InZr3F15 in R-3c; r2SCAN; magnitude of e²qQ/h at the Zr site 18.3 MHz; highest nuclear quadrupole resonance frequency of zirconium 5.23 MHz
tetragonal Ba2Ag3ZnSn4 in No. 115; r2SCAN; Re εr at 633 nm wavelength 1.0; dielectric loss factor ε″ at 633 nm wavelength 9.5